{"compound": "neutral complex [TiO(C2F3O2)(OH)(H2O)3] in water", "system": "distorted octahedral, singlet, ligand bound by 1 carboxyl O; ligand, in any protonation state: trifluoroacetate", "method": "ωB97M-V/SMD//B3LYP-D4 with no outer waters", "WBI of the Ti–O bond to the ligand's carboxyl group": 0.35, "WBI(Ti–O_oxo)": 1.94, "Wiberg index W_Ti–OH": 0.88, "lowest Wiberg index between titanium and an aqua ligand": 0.13, "largest Ti–water Wiberg bond order": 0.34}
{"compound": "gaseous BrF", "system": "name: bromine monofluoride", "method": "ωB97X-D3(BJ)", "Br partial atomic charge (Hirshfeld) [e]": 0.13, "F partial atomic charge (Hirshfeld) [e]": -0.13}
{"compound": "gaseous SbH3", "system": "name: antimony trihydride", "method": "PBE0-D3(BJ)//ωB97X-D3(BJ)", "remark": "not checked against measurements; the ion is at best metastable", "adiabatic electron affinity EA_ad [eV]": -0.54, "vertical detachment energy of the anion [eV]": 0.62}
{"compound": "amorphous oxide with a metal composition of In:Ga:Zn = 1:2:1", "system": "O atom (bonded to 2 In, 1 Ga and 1 Zn; to 2 In and 1 Ga without the defect; 2.44 Å from the defect) at an O vacancy holding one H (charge -1; as H on metal; the missing O was bonded to 1 In and 2 Ga; nearest metals In at 1.6 Å, Ga at 1.7 Å, Ga at 2.0 Å, Zn at 3.4 Å and In at 3.8 Å)", "method": "r²SCAN", "remark": "not checked against measurements; a learned potential made the glass; metals trap two of the electrons, and in HSE06 such forms are almost never as stable as charge +1; without the cell's charged background, about 0.2 eV higher per unit of positive charge; with the core hole its sign may differ", "initial-state chemical shift of the O 1s binding energy from its mean in the defect-free film [eV]": -0.38, "O 1s binding energy shift in the initial-state approximation, relative to the same atom without the defect [eV]": 0.27}
{"compound": "clean Cu2O(111) surface", "system": "ordered monolayer of the phosphonic acid C11H23O3P (R-PO(OH)2 → RPO3H* + H*, R = undec-10-enyl, H* on a surface anion), Γ = 4.84 molecules nm⁻², 3/cell", "method": "BEEF-vdW on rev-vdW-DF2 geometries", "remark": "this kind of calculation missed its lab check; such changes were mostly too negative; a non-stoichiometric surface may be more stable; not every molecule is bonded to the surface; protons moved, so the layer isn't quite the equation's product; includes a rearrangement of the surface", "vacuum level shift ΔE_vac on coating, excluding band bending [eV]": -0.66}
{"compound": "the reaction CCHCHCHC(C)O* → CCHCHCC(C)O* + H* on Ir(211)", "method": "harmonic transition-state theory on rev-vdW-DF2", "remark": "this method missed its lab check on barriers", "log10 of the forward rate coefficient in s⁻¹ at 200 °C": 5.8, "log10 of the forward rate coefficient in s⁻¹ at 300 °C": 7.1, "log10 of the forward rate coefficient in s⁻¹ at 400 °C": 8.0, "log10 of the backward rate constant in site⁻¹ s⁻¹ at 300 °C and unit coverages": 4.7}
{"compound": "clean Mo(110)", "system": "reaction Mo(cht)(CO)3 → Mo(cht)(CO)2* + CO* (Mo(cht)(CO)3 = tricarbonyl(cycloheptatriene)molybdenum) at a full inhibitor layer of aniline (bound by aniline → C6H6N* + ½ H2; 2.6 per nm²), 1.54 nm² slab cell, gas phase at 10 Pa", "method": "transition-state theory on r2SCAN+rVV10", "remark": "not checked against measurements; a higher saddle may lie on the way; from a constrained structure, not a true saddle; with estimated vibrations", "Arrhenius E_a of the reaction from the adsorbed state at 250 °C [eV]": 1.75, "log10(A / s⁻¹) for the reaction from the adsorbed state at 250 °C": 9.7, "common logarithm of the forward reaction rate coefficient (per second, from the adsorbed state) at 250 °C": -7.2, "base-10 logarithm of the reverse rate coefficient in s⁻¹ at 250 °C": -2.4, "log10 γ (γ = reaction probability per collision) at 250 °C": -19.0}
{"compound": "O-deficient, Ga-doped monoclinic ZrO2 (P21/c), 6.25% of cation sites holding Ga and 1.56% of O sites empty for charge neutrality", "system": "+1% biaxial strain relative to the polar phase's (001) plane, lowest-energy orientation for this phase, one Zr30Ga2O63 SQS cell", "method": "LDA", "remark": "not checked against measurements", "mean static k value at fixed strain": 19.0, "static relative permittivity perpendicular to the film, strain fixed, long and twofold axes in-plane": 21.7, "average ion-clamped dielectric constant ε_∞": 5.21, "lowest principal static κ at fixed strain": 16.0, "ε_2^S (static, ε_1^S ≤ ε_2^S ≤ ε_3^S, principal values)": 19.3, "largest principal low-frequency dielectric constant, clamped (fixed strain)": 21.7}
{"compound": "(Mg, O)-codoped zb-AlN (Mg on 8.33% of cation sites, O on 8.33% of anion sites)", "system": "σ = 0, single SQS configuration, Al44Mg4N44O4", "method": "LDA", "remark": "not checked against measurements", "total energy difference with respect to the wurtzite phase [meV per formula unit]": 40.8}
{"compound": "Br atom adsorbed on the Si-terminated TaSi2(10-12) surface", "method": "detailed balance with unit sticking on rev-vdW-DF2", "remark": "this method missed its lab check on binding energies", "log10 of the desorption rate constant in s⁻¹ at 200 °C": -19.0, "log10 of the desorption rate constant in s⁻¹ at 300 °C": -13.2, "log10 of the desorption rate constant in s⁻¹ at 400 °C": -9.2}
{"compound": "interstitial Ge in a-SiN:H with 20 at.% H", "system": "E_F = E_g/2 above the VBM", "method": "PBEsol on r2SCAN geometries", "remark": "not checked against measurements; the glass is a bond-switching model; no lower charge was tried; the guest binds to a flaw of the glass in some cells", "energetically favored charge state [e]": 0.00}
{"compound": "gaseous Se2", "system": "name: diselenium", "method": "ωB97X-D3(BJ)", "R_Se–Se [Å]": 2.144}
{"compound": "O-deficient, Sr-doped monoclinic HfO2 (P21/c), 3.12% of cation sites holding Sr and 1.56% of O sites empty for charge neutrality", "system": "+1% biaxial strain relative to the polar phase's (111) plane, lowest-energy orientation for this phase, one Hf31SrO63 SQS cell", "method": "r²SCAN", "remark": "not checked against measurements", "mean static k value at fixed strain": 18.7, "zero-frequency out-of-plane permittivity, strain-clamped, with long axis roughly 55° and twofold axis roughly 55° from the film normal and the normal in the obtuse monoclinic angle": 20.6, "average ion-clamped dielectric constant ε_∞": 4.66, "lowest principal static κ at fixed strain": 16.0, "ε_2^S (static, ε_1^S ≤ ε_2^S ≤ ε_3^S, principal values)": 19.4, "largest principal low-frequency dielectric constant, clamped (fixed strain)": 20.8}
{"compound": "Cl_ad on the (100) face of Pd", "system": "1.6 Cl/nm², most stable site", "method": "rev-vdW-DF2", "perpendicular height of chlorine measured from the outermost atoms of the clean surface [Å]": 1.54, "nearest Cl–Pd separation [Å]": 2.52, "AIM atomic charge q_Cl [e]": -0.35}
{"compound": "amorphous InGaZnO4 with a low mass density of 5.24 g cm⁻³", "system": "O atom (bonded to 2 In, 1 Ga and 1 Zn; 3.71 Å from the defect) at interstitial H (charge +1; as a hydroxyl; nearest metals In at 2.6 Å, In at 2.6 Å, In at 2.9 Å, Ga at 3.1 Å and In at 3.1 Å)", "method": "r²SCAN", "remark": "such values missed their lab check; a learned potential made the glass", "¹⁷O quadrupole coupling constant (C_Q) [MHz]": -1.94, "asymmetry parameter η of the electric field gradient tensor": 0.87}
{"compound": "gas-phase reaction Ir(acac)(cod) + H2 → IrH(cod) + Hacac", "system": "acac: acetylacetonato, cod: 1,5-cyclooctadiene", "method": "r2SCAN-D4//ωB97M-V", "remark": "not checked against measurements; the saddle lies below the separated products; oxidative addition wasn't searched", "one-step barrier height in enthalpy at 298 K with respect to the free reactants [kJ mol⁻¹]": 105.9}
{"compound": "Al(CH3)2Br* → Al(CH3)Br* + CH3* on Al/Sc-terminated Al3Sc(111)", "method": "rev-vdW-DF2", "remark": "this method puts whole depositions too far uphill", "ΔE_rxn (species adsorbed separately) [eV]": -0.15}
{"compound": "clean Ru(0001)", "system": "reaction TiCl4 → TiCl3* + Cl* at a full inhibitor layer of aniline (bound by aniline → C6H6N* + ½ H2; 1.9 per nm²), less one molecule per cell,, 1.57 nm² slab cell, gas phase at 10 Pa", "method": "transition-state theory on optB88-vdW//r2SCAN+rVV10", "remark": "not checked against measurements; from a constrained structure, not a true saddle; other bonds change too; with estimated vibrations", "common logarithm of the forward reaction rate coefficient (per second, from the adsorbed state) at 250 °C": 12.1}
{"compound": "H2/TiSi(210) (Si termination, lattice parameters b < c < a)", "method": "r2SCAN+rVV10//rev-vdW-DF2", "remark": "the same calculation in rev-vdW-DF2 missed its lab check", "ΔE_ads (negative for stable adsorption) [eV]": -0.42}
{"compound": "Mg_Hf in the Ti3AlC(001)/m-HfO2(001)/Ti3AlC(001) stack", "system": "2.9 Å from the electrode surface plane at interface 1, coordinated by 6 O, 7.5×10¹³ cm⁻²", "method": "r²SCAN", "remark": "one site in one model; far spins add noise; not checked against measurements", "formation energy at the electrode's Fermi level (against hcp Mg and hcp Hf) [eV]": 0.42}
{"compound": "a-Ta2O5 slab with 4.7 surface OH per nm²", "system": "reaction O-H* + MoOF4 → O-MoF4(OH)*, 1.27 nm² surface unit cell", "method": "r2SCAN+rVV10", "remark": "one patch of a glass that a learned potential made; other bonds change too; the slab has a lower form", "partial charge of the reacting H atom at the transition state from Bader analysis [e]": 0.64, "partial charge of the reacting Mo atom at the transition state from Bader analysis [e]": 3.09}
{"compound": "disordered RuO2 adlayer on Ru(0001) with surface OH coverage of 3.8 per nm² (model of native RuOx on Ru)", "system": "reaction MoCl5 → MoCl4* + Cl* at a full inhibitor layer of bis(dimethylamino)dimethylsilane (bound by SiMe2(NMe2)2 + H* → SiC4H12N* + C2H7N; 1.9 per nm²), 1.57 nm² slab cell, gas phase at 10 Pa", "method": "transition-state theory on rev-vdW-DF2//r2SCAN+rVV10", "remark": "not checked against measurements; from a constrained structure, not a true saddle; its electronic state is in doubt; one patch of a glass that a learned potential made; other bonds change too; the adsorbed precursor is ionized, so this holds only at about one per cell; the product can fall back, so it assumes a further step that takes 1 s; with estimated vibrations", "common logarithm of the net per-site reaction rate in s⁻¹ at 250 °C, competition from other reactions ignored": -0.6, "common logarithm of the net per-site reaction rate in s⁻¹ at 400 °C, competition from other reactions ignored": -3.7, "common logarithm of the net per-site reaction rate in s⁻¹ at 550 °C, competition from other reactions ignored": -5.7}
{"compound": "amorphous InGaO_x (In/Ga = 3/1)", "system": "O atom (bonded to 2 In and 2 Ga; 3.09 Å from the defect) at an O vacancy holding one H (charge +1; as H on metal; the missing O was bonded to 3 In and 1 Ga; nearest metals Ga at 1.7 Å, In at 2.2 Å, In at 2.5 Å, Ga at 3.3 Å and In at 3.4 Å)", "method": "r²SCAN", "remark": "not checked against measurements; a learned potential made the glass; without the cell's charged background, about 0.2 eV higher per unit of positive charge; with the core hole its sign may differ", "initial-state chemical shift of the O 1s binding energy from its mean in the defect-free film [eV]": 0.75, "O 1s binding energy shift in the initial-state approximation, relative to the same atom without the defect [eV]": 0.03}
{"compound": "gas-phase DEA reaction TaOF2 + e⁻ → TaOF + F⁻", "method": "CCSD(T)//ωB97X-D3(BJ)", "remark": "not checked against measurements", "0 K thermochemical threshold energy [eV]": 3.30}
{"compound": "the gas-phase dissociative ionization e⁻ + Mo(CNMe) → Mo + CNMe⁺ + 2 e⁻", "system": "CNMe: methyl isocyanide", "method": "ωB97M-V//ωB97X-D3(BJ)", "remark": "not checked against measurements; a ground state's spin is unsure", "0 K thermochemical threshold energy [eV]": 11.91}
{"compound": "AgTe3", "space_group": "No. 229", "system": "r2SCAN-relaxed structure", "method": "r2SCAN+SOC + Boltzmann transport with a constant mean free path", "remark": "not checked against measurements; without dispersion, so weakly bound layers or chains may lie too far apart; the lattice has imaginary phonons at 295 K in one or more functionals", "[ρ(B) − ρ(0)]/ρ(0) (orbital, B ⊥ J, mean of three axes, Bλ = 100 T nm) [%]": 2.5, "[ρ(B) − ρ(0)]/ρ(0) (orbital, B ⊥ J, mean of three axes, Bλ = 1000 T nm) [%]": 53, "longitudinal Lorentz-force magnetoresistance Δρ/ρ_0 (three-axis mean, B × mean free path = 100 T nm) [%]": 0.49, "longitudinal Lorentz-force magnetoresistance Δρ/ρ_0 (three-axis mean, B × mean free path = 1000 T nm) [%]": 6.1}
{"compound": "cubic indium oxide", "system": "Ru-on-In substitution, energetically preferred configuration in each charge state", "method": "DD-r2SCAN", "remark": "the supercell may bias an open shell's anisotropy; not checked against measurements", "minimum dE_f/dε over defect orientations for biaxial tensile strain in the (001) plane, q = +1, E_F at the VBM [meV/%]": 50, "largest (most positive) strain derivative of the formation energy among defect orientations, (001) biaxial tension, charge state +1, Fermi level at the valence band maximum [meV/%]": 77, "rate of change of the formation energy with uniaxial-stress tensile strain along [110], q = +1, Fermi energy at the valence band edge, lowest value over orientations [meV/%]": 17, "maximum strain derivative of the defect formation energy over orientations, uniaxial tension along [110], charge state +1, Fermi level at the VBM [meV/%]": 34}
{"compound": "amorphous Si3N4, surface groups: 4.3 NH2/nm² + 4.3 NH/nm²", "system": "reaction Mo(CO)6 → MoC6O6(NH2)* (in which the surface's Si-N bond parts, with what it took from the surface in brackets) at a full inhibitor layer of hexafluoroacetylacetone (enol) (bound by Hhfac + NH2* → C5HO2F6* + NH3; 1.7 per nm²), 1.16 nm² slab cell, gas phase at 10 Pa", "method": "transition-state theory on r2SCAN+rVV10", "remark": "not checked against measurements; its edge-sharing tetrahedra may be unusually reactive; one patch of a glass that a learned potential made; the product can fall back, so it assumes a further step that takes 1 s; the slab has a lower form; with estimated vibrations", "common logarithm of the net per-site reaction rate in s⁻¹ at 150 °C, competition from other reactions ignored": -15.5, "common logarithm of the net per-site reaction rate in s⁻¹ at 250 °C, competition from other reactions ignored": -12.9, "common logarithm of the net per-site reaction rate in s⁻¹ at 350 °C, competition from other reactions ignored": -12.6}
{"compound": "gas-phase DEA reaction WHF5 + e⁻ → WF5 + H⁻", "method": "ωB97M-V//ωB97X-D3(BJ)", "remark": "not checked against measurements", "0 K thermochemical threshold energy [eV]": 1.15}
{"compound": "gaseous La(OMe)", "system": "name: methoxolanthanum", "method": "ωB97M-V without VV10//ωB97X-D3(BJ)", "μ_tot [D]": 0.44}
{"compound": "S at the Ru(0001)/TiN(111) coincidence interface with Ti-terminated TiN", "system": "1 solute per 1.01 nm², 16:13 surface unit cell match, twist angle 13.9°, TiN strain 0.3% and 0.3%", "method": "r²SCAN", "remark": "this method missed its lab check; an idealized interface, with no sites tried inside the TiN; the conductor would break within itself first", "change in ideal work of separation per segregant atom, Rice-Wang thermodynamic model, segregant on the Ru fracture surface (negative if embrittling) [eV]": -2.91, "ΔW_sep per unit area, solute staying with the Ru slab on separation [J/m^2]": -0.46}
{"compound": "amorphous oxide with a metal composition of In:Ga:Zn = 2:3:1", "system": "O atom (neighbours Zn at 1.87 Å (which has 3 O), In at 2.15 Å (5 O), In at 2.20 Å (6 O); 2.97 Å from the defect) at an O vacancy holding one H (charge 0; as H on metal; the missing O was bonded to 2 Ga and 1 Zn; nearest metals Zn at 2.1 Å, In at 2.1 Å, In at 2.5 Å, Ga at 3.2 Å and Ga at 3.6 Å)", "method": "LAK on r2SCAN geometries", "remark": "not checked against measurements; a learned potential made the glass; this form is never the stable one in HSE06", "Fermi contact coupling A_iso of ¹⁷O [MHz]": -94.0, "principal value of A(¹⁷O) with the smallest magnitude [MHz]": -76.0, "intermediate-magnitude principal component of the oxygen-17 hyperfine interaction [MHz]": -77.0, "¹⁷O hyperfine tensor eigenvalue of greatest magnitude [MHz]": -128}